Calculated properties

| Formula | Symmetry | Functional | Result |
|---|---|---|---|
| Sn2O | P4/nmm | r²SCAN+rVV10 | calculated density 6.82 g/cm^3; energy above the convex hull of competing phases 194 meV per atom; cohesive energy E_c 4.04 eV atom⁻¹; electronic DOS g(E_F) 0.33 per eV per atom |
| Ta2MnCoRu4 | P4/mmm | DFT-r2SCAN | calculated density 12.63 g/cm^3; energy above the convex hull of competing phases 67 meV per atom; cohesive energy E_c 6.40 eV atom⁻¹; electronic DOS g(E_F) 0.88 per eV per atom |
| SrTi2H6 | P21/m | DFT-r2SCAN | calculated density 3.27 g/cm^3; energy above the convex hull of competing phases 50 meV per atom; cohesive energy E_c 3.33 eV atom⁻¹; electronic DOS g(E_F) 0.22 per eV per atom |
| Li7O3 | R-3m | DFT-r2SCAN | calculated density 1.76 g/cm^3; energy above the convex hull of competing phases 98 meV per atom; cohesive energy E_c 3.64 eV atom⁻¹; electronic DOS g(E_F) 0.04 per eV per atom |
| Mn3Si6O16 | P-1 | r²SCAN+U+rVV10 | calculated density 3.14 g/cm^3 |
| BeMoN2 | P63mc | DFT-r2SCAN | calculated density 6.28 g/cm^3; energy above the convex hull of competing phases -78 meV per atom; cohesive energy E_c 5.67 eV atom⁻¹ |
| FeAlGe2 | P-3m1 | DFT-r2SCAN | calculated density 5.27 g/cm^3; energy above the convex hull of competing phases 99 meV per atom; cohesive energy E_c 4.03 eV atom⁻¹; electronic DOS g(E_F) 0.24 per eV per atom |
| Fe2Sc2OF10 | Fmmm | r²SCAN+U | calculated density 2.84 g/cm^3; energy above the convex hull of competing phases 73 meV per atom |
| BiSc2AlTe5 | Pm | r²SCAN+rVV10 | calculated density 5.68 g/cm^3; energy above the convex hull of competing phases 37 meV per atom; cohesive energy E_c 3.97 eV atom⁻¹; electronic DOS g(E_F) 0.11 per eV per atom |
| Cu2Mg2ZnO5 | C2/m | DFT-r2SCAN | calculated density 5.49 g/cm^3; energy above the convex hull of competing phases 67 meV per atom; cohesive energy E_c 4.45 eV atom⁻¹ |
| Ca4O3 | P-3 | DFT-r2SCAN | calculated density 2.83 g/cm^3; energy above the convex hull of competing phases 54 meV per atom; cohesive energy E_c 5.11 eV atom⁻¹; electronic DOS g(E_F) 0.15 per eV per atom |
| Fe2PdSb6 | Pnnm | r²SCAN+rVV10 | calculated density 8.29 g/cm^3; energy above the convex hull of competing phases 44 meV per atom; cohesive energy E_c 3.54 eV atom⁻¹; electronic DOS g(E_F) 0.23 per eV per atom |
| Cu15O12(AsO4)2 | P-1 | DFT-r2SCAN | calculated density 5.96 g/cm^3; energy above the convex hull of competing phases 32 meV per atom |
| Mn7C | Cmcm | DFT-r2SCAN | calculated density 6.64 g/cm^3; energy above the convex hull of competing phases 100 meV per atom; cohesive energy E_c 3.72 eV atom⁻¹; electronic DOS g(E_F) 0.46 per eV per atom |
| Li2Mg2Rh2B | I4/mmm | DFT-r2SCAN | calculated density 3.94 g/cm^3; energy above the convex hull of competing phases 80 meV per atom; cohesive energy E_c 3.72 eV atom⁻¹; electronic DOS g(E_F) 0.23 per eV per atom |
| CuZr2O5 | P21 | DFT-r2SCAN | calculated density 5.90 g/cm^3; cohesive energy E_c 6.64 eV atom⁻¹ |